{"compound": "trigonal HgZn3S3Se", "space_group": "No. 156", "method": "Stillinger-Weber (force field)", "polycrystalline shear modulus in the Voigt-Reuss-Hill approximation [GPa]": 25.23, "aggregate Young's modulus Y (VRH) [GPa]": 68.36, "c11 [GPa]": 108.7, "c12 [GPa]": 59.76, "c13 [GPa]": 61.17, "c33 [GPa]": 126.0}